Computed values

## monoclinic HfO2, niobium–vacancy defect pair (Nb_{Hf}–V_{O}), charge -3, spin 1, on the O site with 3 Hf at a mean 2.08 Å, about C1 symmetry, nucleus: Hf with 6 O at 2.06 to 2.36 Å, 2.87 Å from the atom with the most spin
HSE06 hybrid DFT results
remark: the ground state is unsure
Voronoi atomic spin population ρ: 0.116 electrons
s-orbital spin population in the atom's PAW sphere: 0.001 electrons
spin-up minus spin-down p occupation in the atom's PAW sphere: 0.002 electrons
d-orbital spin population in the atom's PAW sphere: 0.096 electrons

## HfZrO4 in Pc, carbon–nitrogen defect pair (C_{O}–N_{O}), polar orthorhombic phase, Hf and Zr in alternate (001) planes, charge 0, spin 1/2, on the O site with 2 Hf and 2 Zr at a mean 2.19 Å and the O site with 2 Hf and 2 Zr at a mean 2.19 Å, about C1 symmetry, nucleus: Hf with 6 O at 2.07 to 2.22 Å and 1 C at 2.38 Å, 2.38 Å from the atom with the most spin
PBEsol on HSE06 geometries results
Voronoi atomic spin population ρ: 0.061 electrons

## 4H-SiC, phosphorus–oxygen defect pair (P_{C}–O_{i}), 4H polytype, charge 0, spin 1/2, on the quasi-cubic site of C, about C1 symmetry, nucleus: Si with 4 C at 1.91 to 1.93 Å, 3.18 Å from the atom with the most spin
DD-PBE0 on HSE06 geometries results
remark: this charge is never the stable one; probably depends on the cell's size; sensitive to the k-mesh
Voronoi atomic spin population ρ: 0.010 electrons